First-principles data

At the r²SCAN level, Zr<sub>3</sub>AuIn<sub>2</sub> (space group P4/mmm) shows an absorption of a small sphere in water (400 to 700 nm) of 16 μm²/μm³ and an absorption of a small sphere in water (700 to 1350 nm) of 6.3 μm²/μm³.